Simulation summary

| Formula | Symmetry | Case | Method | Remark | Result |
|---|---|---|---|---|---|
| amorphous Ga-Zn oxide (Ga:Zn = 2:1) | - | Ga atom (neighbours O at 1.91, 1.91, 1.95, 1.98 and 2.04 Å; H at 1.91 Å; nearest metal Ga at 2.79 Å; 1.91 Å from the defect) at interstitial H (charge 0; as H on metal; nearest metals Zn at 1.7 Å, Ga at 1.9 Å, Ga at 2.6 Å, Zn at 2.8 Å and Ga at 3.4 Å) | DFT-r2SCAN | a learned potential made the glass; the structure isn't a minimum in HSE06; this form is never the stable one in HSE06 | atomic s spin population ρ_s in the PAW sphere -0.007 electrons; p-orbital spin population in the atom's PAW sphere 0.000 electrons; l = 2 spin population in the atom's PAW augmentation sphere 0.018 electrons |
| single cobalt adatom on cobalt (0001) with zinc on a quarter of the top-layer lattice sites | - | - | transition-state theory on r2SCAN+rVV10 with RPBE's prefactor | not checked against measurements; the added element's arrangement is assumed | rate constant k_hop(25 °C) per path, easiest direction 110 s⁻¹; rate constant k_hop(100 °C) per path, easiest direction 15000 s⁻¹; rate constant k_hop(250 °C) per path, easiest direction 3.7e+06 s⁻¹; rate constant k_hop(400 °C) per path, easiest direction 7.9e+07 s⁻¹ |
| amorphous In-Zn oxide (In:Zn = 1:5) | - | Zn atom (with a share of the trapped electrons; neighbours O at 1.89, 1.98 and 2.06 Å; nearest metal Zn at 2.46 Å; 2.44 Å from the defect) at interstitial H (charge -1; as a hydroxyl; nearest metals Zn at 2.4 Å, Zn at 2.5 Å, Zn at 2.5 Å, Zn at 2.5 Å and Zn at 2.6 Å) | HSE06 ΔSCF on r2SCAN geometries | not checked against measurements; a learned potential made the glass; it may ionize in a larger cell; metals trap two of the electrons, and in HSE06 such forms are almost never as stable as charge +1; without the cell's charged background, about 0.2 eV higher per unit of positive charge | Zn 2p BE shift vs. mean Zn BE of the defect-free film -0.12 eV |
| Ca2MgPd2 | Immm | - | RPBE | not checked against measurements | ballistic-limit conductance per cross-sectional area, current crossing the (001) plane 0.414 ×10¹⁵ S/m²; ballistic-limit conductance per cross-sectional area, current crossing the (100) plane 0.510 ×10¹⁵ S/m²; ballistic-limit conductance per cross-sectional area, current crossing the (010) plane 0.505 ×10¹⁵ S/m²; ballistic-limit conductance per cross-sectional area, current crossing the (110) plane 0.526 ×10¹⁵ S/m²; ballistic-limit conductance per cross-sectional area, current crossing the (101) plane 0.524 ×10¹⁵ S/m²; ballistic-limit conductance per cross-sectional area, current crossing the (011) plane 0.499 ×10¹⁵ S/m² |